Formula; Space group; Case; Method; Result
BAl4PAs4; No. 8; -; HSE06; computed band gap 1.21 eV
Ti2Ru4PtAl3; R3m; (11-20) surface, 8.5 Å film; HSE06; density of states within about 0.2 eV of the Fermi level 0.384 states/eV per atom